Simulation summary

(11-20) ScAlN$_{2}$ surface (P3m1), film 8.3 angstroms in thickness by DFT-r2SCAN -> surface energy 1.5 J/m2